Calculated properties

Crystal, Symmetry, System, Method, Remark, Result
Y2Pt3PdGa2, P3m1, -, MS-B86bl, doubtful: it includes the strain energy of another functional's geometry, formation energy -1.06 eV per atom
MgSnPSb, I212121, using the MgSnPAs cell parameters, r2SCAN meta-GGA, -, me* 0.22 m₀